First-principles data

With PET-OMat-S (machine-learned potential), we obtain for Hf3TiNi6 (#38) a lowest zone-center optical phonon frequency (negative if imaginary) of -28.55 cm⁻¹.